Calculated properties

When a sheet of Ga8Te3Se5 (Cm) (1 layer) is calculated with PET-OMAD-S+D3(BJ) (machine-learned potential), the energy of cleavage is 0.49 J/m2.